Calculated properties

Calculations on Mn$_{5}$GaSe$_{8}$ (F$\bar{4}$3m) with HSE06 hybrid DFT yield a computed gap of one spin of 0.72 eV.